DFT results

[PBEsol ΔSCF on r²SCAN+rVV10 geometries] hydroxylated m-HfO2(001) at a bridging OH coverage of 7.6 nm⁻², Cl atom (bonded to Hf, and to Hf of the surface) of intact adsorbed HfCl4, coverage 0.95 per nm² (remark: not checked against measurements; partly dissociated, with a bond stretched by over 18%): Cl 2p3/2 binding energy minus that of Cl bonded to Hf in gaseous HfCl4 = -2.78 eV
[PBE0-D3(BJ) on r²SCAN+rVV10 geometries] amorphous CaMgSi2O6, one N2 molecule, at one cell's lowest site, centred 2.26 Å from the nearest atom of the undisturbed glass, closest contact N to O 2.43 Å (remark: not checked against measurements; a learned potential made the glass): solution energy (relative to the free gas, negative if bound) = 0.60 eV
[LAK on r²SCAN geometries] In-Ga-Zn oxide (amorphous, 1:3:2 metal atomic ratio), O atom (bonded to 1 In, 1 Ga and 1 Zn; 3.10 Å from the defect) at interstitial H (charge -1; as H on metal; nearest metals Zn at 1.8 Å, In at 2.0 Å, Zn at 2.6 Å, Ga at 2.8 Å and Ga at 2.9 Å) (remark: such values missed their lab check; a learned potential made the glass; usually not the lowest form at this charge): ¹⁷O NMR quadrupolar coupling parameter C_Q = 4.22 MHz
[r²SCAN+rVV10] OH-terminated α-cristobalite SiO2(101) with 4.9 single Si-OH groups per nm², band of the Si-O stretch of OH bonded to Hf and Si (one mode per cell) at the reacting site after the step Hf-O-H* + ZrCl4 → Hf-O-ZrCl3* + HCl (earlier: HfCl4 binds at O-H and loses Cl as HCl, then H2O replaces the grafted group's Cl with OH, releasing HCl (three times)), 1.6 nm² cell (remark: such values missed their lab check in r2SCAN+rVV10; the product may have lower forms; less sure, as it couples to atoms that were held): wave number (harmonic) = 818 cm^-1, harmonic vibrational frequency upon H-to-D isotopic substitution = 791 cm^-1
[optB88-vdW//rev-vdW-DF2] reaction Rh(hfac)(CO)2(g) + 5/2 H2(g) → Rh(s) + 2 CF3CHO(g) + 2 CO(g) + CH4(g), hfac: hexafluoroacetylacetonate (remark: this method missed its lab check, putting depositions too far uphill): electronic energy change of the reaction, ΔE = 1.04 eV, thermodynamic driving force as ΔG of reaction at 200 °C, each gas at 1 bar = -0.35 eV, thermodynamic driving force as ΔG of reaction at 300 °C, each gas at 1 bar = -0.68 eV, thermodynamic driving force as ΔG of reaction at 400 °C, each gas at 1 bar = -0.99 eV
[r²SCAN+rVV10] short-circuited TaN(111)/Hf0.5Zr0.5O2(001)/TaN(111) capacitor with a polar Pca2_1 film and Ta-terminated electrodes, 10 cation planes thick, ordered alloy, rock-salt TaN strained to fit the film, abrupt single-domain model, polarization counted from cubic fluorite (remark: not checked against measurements; an electrode reconstructed): zero-field out-of-plane polarisation of the structure at the film centre, referenced to the cubic fluorite phase = 60.2 μC/cm2, electric displacement D at the film center = 61.8 μC/cm2, out-of-plane strain ε_33 at the film's midplane (reference: bulk at the same in-plane lattice) = -0.2 %
[LAK on r²SCAN geometries] In-Ga-Zn oxide (amorphous, 2:1:3 metal atomic ratio), In atom (bonded to 5 O; 3.92 Å from the defect) at interstitial H (charge +1; as a hydroxyl; nearest metals Zn at 2.4 Å, Ga at 2.4 Å, In at 2.4 Å, Zn at 2.6 Å and In at 2.7 Å) (remark: such values missed their lab check, which had only other elements; a learned potential made the glass; includes a lasting rearrangement of the glass): ¹¹⁵In NQCC (C_Q) = -200 MHz
[r²SCAN ΔSCF on HSE06 geometries] amorphous HfO2 on amorphous InGaZn4O7, Ga atom (bonded to 3 O at 1.86 to 1.89 Å and 1 N at 1.93 Å; bonded to the added N; 0.4 Å into the amorphous InGaZn4O7 from the interface) at an O vacancy with added N (charge +1; 0.2 Å into the amorphous HfO2 from the interface) in a stack (remark: atoms' shifts narrowly missed their lab check; one small model of the interface): change in the same atom's Ga 2p binding energy on introducing the defect = -0.03 eV
[DD-PBE0 on HSE06 geometries] alpha-Al2O3 (R-3c), Mn on Al's site, charge -1, spin 5/2, about C3 symmetry, nucleus: Al with 6 O at 1.80 to 2.00 Å, 3.16 Å from the atom with the most spin, mean of 3 alike (remark: the isotropic part lacks core polarization): isotropic ²⁷Al HFCC = 0.89 MHz, ²⁷Al anisotropic hyperfine constant b (A∥ = a + 2b) = 0.63 MHz
[LAK on r²SCAN geometries] am-Ga2O3, O atom (bonded to 3 Ga; 3.63 Å from the defect) at interstitial H (charge -1; as a hydroxyl; nearest metals Ga at 2.5 Å, Ga at 2.5 Å, Ga at 2.8 Å, Ga at 2.9 Å and Ga at 3.1 Å) (remark: such values missed their lab check; a learned potential made the glass; metals trap two of the electrons): ¹⁷O NMR quadrupolar coupling parameter C_Q = 5.30 MHz
[HSE] a Ga vacancy near the interface of pseudomorphic Al0.5Ga0.5N on GaN(0001), 1.0 Å into the Al0.5Ga0.5N from interface 2, the N face, (000-1), of GaN against Al0.5Ga0.5N, at a site bonded to 4 N (remark: one site in one model): net spin magnetic moment in charge state -2 = 1 Bohr magnetons, minimum N–N distance across the vacancy (q = -2) = 3.46 angstrom, peak single-atom spin from Hirshfeld population analysis, on N, in the -2 charge state = 0.73 Bohr magnetons
[r²SCAN] Ta at the Σ7 symmetric tilt GB with (321) boundary plane and [-111] rotation axis in fcc Cu, most stable site, one solute atom per 0.96 nm²: nearest Cu neighbour distance from the Ta solute = 2.55 angstrom, Q_Bader(Ta solute) = 1.25 e, Voronoi volume V_V of solute Ta = 14.0 Å³
[r²SCAN] In-Ga-Zn oxide (amorphous, 1:3:6 metal atomic ratio), Zn atom (with a share of the trapped electrons; neighbours O at 1.97, 2.09 and 2.21 Å; nearest metal Ga at 2.55 Å; 1.3 Å from the defect) at an O vacancy with one H 2.5 Å away (charge -1; as H on metal; the missing O was bonded to 1 Ga and 2 Zn; the metals nearest to the vacant site are Zn at 1.3 Å, Ga at 1.7 Å, Ga at 2.8 Å, Zn at 2.9 Å and Zn at 3.4 Å) (remark: a learned potential made the glass; metals trap two of the electrons, and in HSE06 such forms are almost never as stable as charge +1): excess s-electron population in the atomic sphere over that of the same atom in the absence of the defect = 0.06
[RPBE ΔSCF on r²SCAN+rVV10 geometries] bare, unpassivated (100) TiN, Si atom (bonded to 2 H, and to N of the surface) of intact adsorbed SiH2, coverage 0.86 per nm² (remark: its lab check passed, but had no case like this): Si 2p3/2 core-level binding energy relative to E_F (calibrated against one experimental peak) = 100.48 eV
[TASK on r²SCAN geometries] Si (Fd-3m) with S on 0.781% of the Si sites (3.9×10²⁰ cm⁻³), periodic array of neutral dopants, at the undoped r2SCAN lattice, no spin-orbit coupling (remark: not checked against measurements; its carriers are neither clearly free nor bound): calculated centre of gravity of the impurity band in the band gap above the top of the valence band = 0.90 eV, calculated E_min − E_VBM for the impurity band in the gap = 0.58 eV, calculated upper limit of the impurity-induced band of gap states above the valence band maximum (VBM) = 1.01 eV, fractional occupancy f of the in-gap impurity band = 96 %, percentage sulfur character of the dopant-induced band in the gap = 14 %, total projected weight of the in-gap impurity states on S's neighbors = 34 %
[HSE06 on r²SCAN geometries] a-GaZnO (Ga:Zn = 5:1), O atom (bonded to 2 Ga and 1 Zn; 2.69 Å from the defect) at an O vacancy holding one H (charge +1; as H on metal; the missing O was bonded to 2 Ga and 1 Zn; nearest metals Ga at 1.6 Å, Zn at 2.3 Å, Ga at 2.8 Å, Ga at 2.8 Å and Ga at 3.2 Å) (remark: such values missed their lab check; a learned potential made the glass): ¹⁷O NMR quadrupolar coupling parameter C_Q = 4.96 MHz